Computed values

According to PBE0-D3(BJ)//ωB97X-D3(BJ), gas-phase dissociative attachment (e + ScCl2(SH) → SH + ScCl2⁻) (remark: not checked against measurements) has a 0 K thermochemical threshold energy of 2.50 eV.
According to r²SCAN-D4//ωB97X-D3(BJ), the gas-phase dissociative ionization e⁻ + ZnMe2(SMe2) → ZnMe2⁺ + Me2S + 2 e⁻ (remark: not checked against measurements) has a 0 K thermochemical threshold energy of 9.01 eV.